r2SCAN+rVV10 run on single W atom adsorbed on a pseudomorphic Zn bilayer on Cu(111) (remark: this method missed its lab check on metal adatoms; the adatom is metastable, as it's lower once it enters or rearranges the surface; functionals disagree on its spin; the added element's arrangement is assumed) finished: E_b of the adatom relative to the free atom (negative = bound) = -2.841 eV
rev-vdW-DF2 run on a single Ir adatom on monolayer h-BN under 3% of biaxial tension (remark: the same calculation in r2SCAN+rVV10 missed its lab check on metal adatoms; functionals disagree on its spin) finished: E_b of the adatom relative to the free atom (negative = bound) = -1.527 eV
rev-vdW-DF2 run on a single Ag adatom on 4H-SiC(0001), with one H on each top Si atom (remark: the same calculation in r2SCAN+rVV10 missed its lab check on metal adatoms) finished: E_b of the adatom relative to the free atom (negative = bound) = -0.254 eV
HSE06+D3(BJ)//r2SCAN+rVV10 run on Ni/GaAs(110) (single adatom, bare surface) (remark: the same calculation in r2SCAN+rVV10 missed its lab check on metal adatoms; the adatom is metastable, as it's lower once it enters or rearranges the surface) finished: E_b of the adatom relative to the free atom (negative = bound) = -1.856 eV
RPBE run on a single W adatom on Pt(111) with a quarter monolayer of C (remark: the same calculation in r2SCAN+rVV10 missed its lab check on metal adatoms; the added element's arrangement is assumed) finished: E_b of the adatom relative to the free atom (negative = bound) = -5.669 eV
RPBE run on rhodium adatom on silver (111) (remark: the same calculation in r2SCAN+rVV10 missed its lab check on metal adatoms) finished: E_b of the adatom relative to the free atom (negative = bound) = -2.252 eV
DFT-PBEsol run on a single Pb adatom on bare GaN(10-10) (remark: the same calculation in r2SCAN+rVV10 missed its lab check on metal adatoms) finished: E_b of the adatom relative to the free atom (negative = bound) = -2.651 eV
rev-vdW-DF2 run on isolated H adatom on siloxane-terminated α-quartz SiO2(0001) (remark: not checked against measurements) finished: E_b of the adatom relative to the free atom (negative = bound) = -0.052 eV
DFT-PBEsol run on hafnium adatom on gold (111) (remark: the same calculation in r2SCAN+rVV10 missed its lab check on metal adatoms; the adatom is metastable, as it's lower once it enters or rearranges the surface) finished: E_b of the adatom relative to the free atom (negative = bound) = -5.529 eV
r2SCAN+rVV10 run on chlorine adatom on iridium (110) (remark: not checked against measurements; the program warned about an electronic state; the slab's magnetism may be an artefact) finished: E_b of the adatom relative to the free atom (negative = bound) = -3.765 eV
DFT-PBEsol run on a single Pt adatom on W(110) under 1.5% of biaxial compression (remark: the same calculation in r2SCAN+rVV10 missed its lab check on metal adatoms) finished: E_b of the adatom relative to the free atom (negative = bound) = -7.106 eV
RPBE run on a single Cl adatom on Ru(10-10) (remark: not checked against measurements; the program warned about an electronic state; the slab's magnetism may be an artefact) finished: E_b of the adatom relative to the free atom (negative = bound) = -3.511 eV
r2SCAN+rVV10 run on silver adatom on aluminum (110) (remark: this method missed its lab check on metal adatoms) finished: E_b of the adatom relative to the free atom (negative = bound) = -3.063 eV
DFT-PBEsol run on adsorbed Ta monomer on Ti(0001) stretched biaxially by 3% (remark: the same calculation in r2SCAN+rVV10 missed its lab check on metal adatoms; functionals disagree on its spin) finished: E_b of the adatom relative to the free atom (negative = bound) = -6.762 eV
r2SCAN+rVV10 run on isolated W adatom on Rh(111) covered with 0.25 ML of N (remark: this method missed its lab check on metal adatoms; the slab's magnetism may be an artefact; the added element's arrangement is assumed) finished: E_b of the adatom relative to the free atom (negative = bound) = -8.037 eV
RPBE run on iridium adatom on iron (100) (remark: the same calculation in r2SCAN+rVV10 missed its lab check on metal adatoms) finished: E_b of the adatom relative to the free atom (negative = bound) = -6.368 eV
HSE06+D3(BJ)//r2SCAN+rVV10 run on F/1T-HfS2 monolayer (single adatom) (remark: not checked against measurements; the program warned about an electronic state; may depend on the cell and k-mesh) finished: E_b of the adatom relative to the free atom (negative = bound) = -1.915 eV
r2SCAN+rVV10 run on single P adatom supported on a MoSe2 monolayer sheet (remark: not checked against measurements) finished: E_b of the adatom relative to the free atom (negative = bound) = -0.524 eV
DFT-PBEsol run on niobium adatom on osmium (0001) (remark: the same calculation in r2SCAN+rVV10 missed its lab check on metal adatoms) finished: E_b of the adatom relative to the free atom (negative = bound) = -7.771 eV
rev-vdW-DF2 run on Na/AlN(10-10) (single adatom, bare surface) (remark: the same calculation in r2SCAN+rVV10 missed its lab check on metal adatoms) finished: E_b of the adatom relative to the free atom (negative = bound) = -1.309 eV
rev-vdW-DF2 run on individual V adatom on the bare Ta-terminated (0001) face of θ-phase TaN (remark: the same calculation in r2SCAN+rVV10 missed its lab check on metal adatoms) finished: E_b of the adatom relative to the free atom (negative = bound) = -4.893 eV
DFT-PBEsol run on adsorbed Ag monomer on Mo(110) stretched biaxially by 3% (remark: the same calculation in r2SCAN+rVV10 missed its lab check on metal adatoms) finished: E_b of the adatom relative to the free atom (negative = bound) = -3.050 eV
r2SCAN+rVV10 run on H/NiAl(110) (single adatom, bare surface) (remark: not checked against measurements) finished: E_b of the adatom relative to the free atom (negative = bound) = -2.778 eV
RPBE run on a single S adatom on bare TiC(100) (remark: not checked against measurements) finished: E_b of the adatom relative to the free atom (negative = bound) = -3.783 eV